First-principles data

At the PBE0-D3(BJ) level, gaseous BiH2Ph shows a molecular dipole moment of 0.79 D, a highest occupied molecular orbital eigenvalue, ε_HOMO of -7.12 eV, a calculated frontier orbital energy gap of 6.46 eV, a zero-point vibrational correction of 270.0 kJ mol⁻¹, a S°_298 of 376 J/(mol K) and a strongest infrared absorption peak, harmonic wavenumber of 1808 cm^-1. According to rev-vdW-DF2, gaseous Ga(C5H6ClO2)3 (C5H6ClO2 has SMILES CC(=O)C(Cl)=C(C)[O-]) (from the crystal with space group C2/c, 2 formula units per primitive cell, hypothetical packing copied from the Al analogue) has an electric dipole moment of 0.37 D and a mean Ga-O bond length of 1.972 Å. At the PBE0-D3(BJ) level, gaseous MoCl2(OH)3 shows a molecular dipole moment of 2.11 D, a highest occupied molecular orbital eigenvalue, ε_HOMO of -7.36 eV, a calculated frontier orbital energy gap of 2.95 eV, a zero-point vibrational correction of 114.8 kJ mol⁻¹, a S°_298 of 401 J/(mol K) and a strongest infrared absorption peak, harmonic wavenumber of 631 cm^-1. According to rev-vdW-DF2, gaseous Mo2Cl10 (from the crystal with space group Pnma, 4 formula units per primitive cell) has an electric dipole moment of 0.00 D, a lowest harmonic frequency of 39 cm^-1 and a mean Mo-Cl bond length of 2.356 Å. According to ωB97M-V without VV10//ωB97X-D3(BJ), gaseous InCl(OiPr) (name: chloro(isopropoxo)indium) has an electric dipole moment of 3.90 D. According to PBE0-D3(BJ), gaseous ScCp2F has a molecular dipole moment of 2.08 D, a highest occupied molecular orbital eigenvalue, ε_HOMO of -6.55 eV, a calculated frontier orbital energy gap of 5.02 eV, a zero-point vibrational correction of 447.5 kJ mol⁻¹, a S°_298 of 437 J/(mol K) and a strongest infrared absorption peak, harmonic wavenumber of 807 cm^-1. According to ωB97X-D3(BJ), gaseous AlHF2 has an electric dipole moment of 1.37 D. According to ωB97M-V without VV10//ωB97X-D3(BJ), gaseous Ta(NEt2)2 (name: bis(diethylamido)tantalum) has an electric dipole moment of 0.67 D. At the scalar-relativistic r²SCAN level, an isolated neutral P–Os atom pair (lowest electronic state found, positive if the Os end is positive) shows a dipole moment at a separation of 0.25 Å of -2.42 D, a dipole moment at a separation of 0.3 Å of -3.69 D, a dipole moment at a separation of 0.35 Å of -3.93 D, a dipole moment at a separation of 0.4 Å of -3.02 D, a dipole moment at a separation of 0.45 Å of -2.31 D and a dipole moment at a separation of 0.5 Å of -1.94 D. At the PBE0-D3(BJ) level, gaseous Rh(thd)(C2H4)2 (thd: 2,2,6,6-tetramethyl-3,5-heptanedionato) shows a molecular dipole moment of 1.44 D, a highest occupied molecular orbital eigenvalue, ε_HOMO of -5.95 eV, a calculated frontier orbital energy gap of 4.82 eV, a zero-point vibrational correction of 1030.7 kJ mol⁻¹, a S°_298 of 622 J/(mol K) and a strongest infrared absorption peak, harmonic wavenumber of 1628 cm^-1. At the PBE0-D3(BJ) level, gaseous TaCl4(NH2) shows a molecular dipole moment of 2.25 D, a highest occupied molecular orbital eigenvalue, ε_HOMO of -8.74 eV, a calculated frontier orbital energy gap of 5.41 eV, a zero-point vibrational correction of 82.4 kJ mol⁻¹, a S°_298 of 406 J/(mol K) and a strongest infrared absorption peak, harmonic wavenumber of 364 cm^-1. According to PBE0-D3(BJ), gaseous InH2(iPr) has a molecular dipole moment of 0.84 D, a highest occupied molecular orbital eigenvalue, ε_HOMO of -6.78 eV, a calculated frontier orbital energy gap of 5.17 eV, a zero-point vibrational correction of 272.1 kJ mol⁻¹, a S°_298 of 357 J/(mol K) and a strongest infrared absorption peak, harmonic wavenumber of 1771 cm^-1. At the PBE0-D3(BJ) level, gaseous Sn(allyl)Me3 shows a molecular dipole moment of 0.91 D, a highest occupied molecular orbital eigenvalue, ε_HOMO of -6.47 eV, a calculated frontier orbital energy gap of 6.10 eV, a zero-point vibrational correction of 466.4 kJ mol⁻¹, a S°_298 of 470 J/(mol K) and a strongest infrared absorption peak, harmonic wavenumber of 778 cm^-1. According to rev-vdW-DF2, gaseous Ga(C3H9As)I3 (C3H9As has SMILES C[As](C)C) (from the crystal with space group P-1) has an electric dipole moment of 7.33 D, a lowest harmonic frequency of 24 cm^-1, a mean Ga-I bond length of 2.545 Å and a mean Ga-As bond length of 2.503 Å. At the scalar-relativistic r²SCAN level, an isolated pair of neutral S and Ca atoms (lowest electronic state found, positive if the Ca end is positive) shows a dipole moment at a separation of 0.15 Å of -1.21 D, a dipole moment at a separation of 0.2 Å of -0.93 D, a dipole moment at a separation of 0.25 Å of -2.00 D, a dipole moment at a separation of 0.3 Å of -0.63 D, a dipole moment at a separation of 0.35 Å of 5.34 D and a dipole moment at a separation of 0.4 Å of 4.97 D. At the ωB97X-D3(BJ) level, gaseous RuH(CH3)(CO)3 shows an electric dipole moment of 1.12 D. At the ωB97X-D3(BJ) level, gaseous IrH(EtCp)(OH) shows an electric dipole moment of 3.14 D. According to PBE0-D3(BJ), gaseous PbEt2 has a molecular dipole moment of 0.19 D, a highest occupied molecular orbital eigenvalue, ε_HOMO of -5.75 eV, a calculated frontier orbital energy gap of 3.50 eV, a zero-point vibrational correction of 333.3 kJ mol⁻¹, a S°_298 of 391 J/(mol K) and a strongest infrared absorption peak, harmonic wavenumber of 3018 cm^-1. At the scalar-relativistic r²SCAN level, an isolated neutral Ti–Pt atom pair (lowest electronic state found, positive if the Pt end is positive) shows a dipole moment at a separation of 0.7 Å of -3.09 D, a dipole moment at a separation of 0.8 Å of -2.73 D, a dipole moment at a separation of 0.9 Å of -3.01 D, a dipole moment at a separation of 1 Å of -3.48 D, a dipole moment at a separation of 1.1 Å of -3.85 D and a dipole moment at a separation of 1.2 Å of -4.00 D. According to PBE0-D3(BJ), gaseous GeMe3Et has a molecular dipole moment of 0.10 D, a highest occupied molecular orbital eigenvalue, ε_HOMO of -7.57 eV, a calculated frontier orbital energy gap of 7.31 eV, a zero-point vibrational correction of 459.5 kJ mol⁻¹, a S°_298 of 424 J/(mol K) and a strongest infrared absorption peak, harmonic wavenumber of 837 cm^-1. At the PBE0-D3(BJ) level, gaseous SiH2Me2 shows a molecular dipole moment of 0.80 D, a highest occupied molecular orbital eigenvalue, ε_HOMO of -8.82 eV, a calculated frontier orbital energy gap of 8.66 eV, a zero-point vibrational correction of 236.2 kJ mol⁻¹, a S°_298 of 297 J/(mol K) and a strongest infrared absorption peak, harmonic wavenumber of 2192 cm^-1. According to ωB97M-V without VV10//ωB97X-D3(BJ), gaseous PtOBr2 (name: dibromooxoplatinum) (remark: a ground state's spin is unsure) has an electric dipole moment of 0.31 D. According to PBE0-D3(BJ), gaseous Mo(OMe)6 has a molecular dipole moment of 0.18 D, a highest occupied molecular orbital eigenvalue, ε_HOMO of -7.44 eV, a calculated frontier orbital energy gap of 5.15 eV, a zero-point vibrational correction of 663.2 kJ mol⁻¹, a S°_298 of 598 J/(mol K) and a strongest infrared absorption peak, harmonic wavenumber of 582 cm^-1. According to scalar-relativistic r²SCAN, an isolated neutral Ni–Nb atom pair (lowest electronic state found, positive if the Nb end is positive) has a dipole moment at a separation of 1.2 Å of 3.61 D, a dipole moment at a separation of 1.3 Å of 3.51 D, a dipole moment at a separation of 1.4 Å of 3.36 D, a dipole moment at a separation of 1.5 Å of 3.13 D, a dipole moment at a separation of 1.6 Å of 1.62 D and a dipole moment at a separation of 1.8 Å of 1.69 D. According to ωB97M-V without VV10//ωB97X-D3(BJ), gaseous GeMe3F (name: fluorotrimethylgermane) has an electric dipole moment of 2.70 D. According to scalar-relativistic r²SCAN, an isolated neutral S–Ag atom pair (lowest electronic state found, positive if the Ag end is positive) has a dipole moment at a separation of 0.6 Å of 0.42 D, a dipole moment at a separation of 0.7 Å of 0.17 D, a dipole moment at a separation of 0.8 Å of 1.34 D, a dipole moment at a separation of 0.9 Å of 1.50 D, a dipole moment at a separation of 1 Å of 1.76 D and a dipole moment at a separation of 1.1 Å of 0.76 D. At the PBE0-D3(BJ) level, gaseous PtF5 shows a molecular dipole moment of 1.60 D, a highest occupied molecular orbital eigenvalue, ε_HOMO of -10.71 eV, a calculated frontier orbital energy gap of 3.07 eV, a zero-point vibrational correction of 29.4 kJ mol⁻¹, a S°_298 of 359 J/(mol K) and a strongest infrared absorption peak, harmonic wavenumber of 703 cm^-1. According to ωB97X-D3(BJ), gaseous Mo(OSi(OSiH3)3)(NH2)Cl4 has an electric dipole moment of 4.80 D. According to PBE0-D3(BJ), gaseous As(OH) has a molecular dipole moment of 1.33 D, a highest occupied molecular orbital eigenvalue, ε_HOMO of -6.06 eV, a calculated frontier orbital energy gap of 3.55 eV, a zero-point vibrational correction of 32.6 kJ mol⁻¹, a S°_298 of 255 J/(mol K) and a strongest infrared absorption peak, harmonic wavenumber of 690 cm^-1. According to ωB97M-V without VV10//ωB97X-D3(BJ), gaseous Fe(CO)3(CNMe) (name: tricarbonyl(methyl isocyanide)iron) (remark: a ground state's spin is unsure) has an electric dipole moment of 7.73 D. According to PBE0-D3(BJ), gaseous SiCl3(StBu) has a molecular dipole moment of 3.01 D, a highest occupied molecular orbital eigenvalue, ε_HOMO of -7.52 eV, a calculated frontier orbital energy gap of 6.83 eV, a zero-point vibrational correction of 341.3 kJ mol⁻¹, a S°_298 of 466 J/(mol K) and a strongest infrared absorption peak, harmonic wavenumber of 595 cm^-1. According to ωB97M-V without VV10//ωB97X-D3(BJ), gaseous Hf(NMe2)2(OEt) (name: bis(dimethylamido)(ethoxo)hafnium) has an electric dipole moment of 0.40 D.